Crystal; Space group; Case; Functional; Remark; Result; experimental value
orthorhombic potassium metaniobate; -; -; HSE06 hybrid DFT; -; "lattice constant a 3.946 Å; lattice constant b 5.714 Å; lattice constant c 5.747 Å; density 4.614 g/cm³; mean distance to the nearest neighbour 2.057 Å; mean distance from Nb to its 6 nearest neighbours 2.015 Å"; a = 4.007 Å (perovskite, on the paper's own axes), density 4.62 g/cm³ (distorted perovskite)
CaZn2; P6_3/mmc, no. 194; -; r2SCAN meta-GGA; -; "lattice constant a 5.546 Å; lattice constant c 8.776 Å"; -
Y4CuIn; P21/m; -; r2SCAN meta-GGA; -; "lattice constant a 5.302 Å; lattice constant b 7.135 Å; lattice constant c 8.689 Å; density 5.470 g/cm³; mean distance to the nearest neighbour 2.902 Å; β of the conventional cell 99.45 °"; -
MgYCu2; Fm-3m, no. 225; substitutional titanium on the yttrium site, 1 in 8; r2SCAN meta-GGA; -; "lattice constant a 6.563 Å; mean distance from the doped site to its 8 nearest neighbours 2.577 Å; change in volume per atom -2.387 %"; -
CdZnS2; Pmm2, no. 25; substitutional phosphorus on the sulfur site (next to 4 Cd), 1 in 12; r2SCAN meta-GGA; -; "lattice constant a 3.924 Å; lattice constant b 12.14 Å; lattice constant c 5.619 Å; mean distance from the doped site to its 4 nearest neighbours 2.497 Å; change in volume per atom 0.000 %"; -
Ba2OsBiO6; R-3, no. 148; -; HSE06 hybrid DFT; not the ground state; "lattice constant a 6.024 Å; lattice constant c 14.57 Å"; -
Fe6Co; I4/mmm, no. 139; -; DFT (PBEsol); -; "lattice constant a 2.795 Å; lattice constant c 19.62 Å; density 8.537 g/cm³; mean distance to the nearest neighbour 2.418 Å; shortest distance between two atoms 2.414 Å"; -
Sr2Pt3AgSb4; C222, no. 21; -; r2SCAN meta-GGA; -; "lattice constant a 6.619 Å; lattice constant b 6.625 Å; lattice constant c 10.89 Å"; -
CoNi5; Cmmm, no. 65; substitutional gold on the nickel site (site 2 of 3), 1 in 30; DFT (PBEsol); -; "lattice constant a 3.491 Å; lattice constant b 10.49 Å; lattice constant c 3.473 Å; mean distance from the doped site to its 12 nearest neighbours 2.536 Å; change in volume per atom 1.938 %"; -
Mn4Co8Ga3Al; R-3m, no. 166; -; DFT (PBEsol); -; "lattice constant a 3.982 Å; lattice constant c 39.02 Å"; -
L12 TaRh3; -; -; r2SCAN meta-GGA; -; "lattice constant a 3.869 Å; density 14.04 g/cm³; mean distance to the nearest neighbour 2.736 Å; mean distance from Ta to its 12 nearest neighbours 2.736 Å"; a = 3.86 Å (L1_2)
InGa3Al4N8; P3m1; Ge substituting for Al (site 4 of 4), 1 in 12; r2SCAN meta-GGA; -; "lattice constant a 3.180 Å; lattice constant c 20.93 Å; mean distance from the doped site to its 4 nearest neighbours 1.903 Å; change in volume per atom 0.551 %"; -
Na2Ge3P3; P-1, no. 2; -; r2SCAN meta-GGA; -; "lattice constant a 3.618 Å; lattice constant b 9.004 Å; lattice constant c 11.36 Å"; -
Ba3Ge2Si2; Immm; Al substituting for Si, 1 in 10; r2SCAN meta-GGA; -; "lattice constant a 4.198 Å; lattice constant b 5.106 Å; lattice constant c 19.36 Å; mean distance from the doped site to its 3 nearest neighbours 2.502 Å; change in volume per atom 0.817 %"; -
B2 TiRu; Pm-3m; Be substituting for Ru, 1 in 16; DFT (PBEsol); -; "lattice constant a 3.042 Å; mean distance from the doped site to its 8 nearest neighbours 2.625 Å; change in volume per atom -0.458 %"; -
Ca2HfPt7P3; F222, no. 22; -; r2SCAN meta-GGA; -; "lattice constant a 5.726 Å; lattice constant b 5.729 Å; lattice constant c 27.25 Å"; -